First-principles data

With DFT-PBEsol, we obtain for Ga2Ti (Cmmm, No. 65) ([010] axis strained uniaxially by -1.2%) a density of states within about 0.2 eV of the Fermi energy of 0.386 states/eV per atom, an elastic strain energy of 1.409 meV atom⁻¹ and a stress along the uniaxial loading direction (positive for tension) of -2.074 GPa.
With DFT (LDA), we obtain for RhNi5MnTa (Pmmm, No. 47) a density of states within about 0.2 eV of the Fermi energy of 0.798 states/eV per atom, a spin polarisation of the electronic states near the Fermi level of 11.25 % and a largest single-site spin moment (m_max) of 3.192 Bohr magnetons.
Calculations on NiKCs2F6 (Fm-3m, No. 225) with DFT (r2SCAN) yield a density of states within about 0.2 eV of the Fermi energy of 0.536 states/eV per atom, a spin polarisation of the electronic states near the Fermi level of 100 % and a largest single-site spin moment (m_max) of 0.952 Bohr magnetons.
With DFT-PBEsol, we obtain for GaRu2La2Si (P4mm, No. 99) (in the unit cell of La2Ru2SnSi) a density of states within about 0.2 eV of the Fermi energy of 0.834 states/eV per atom.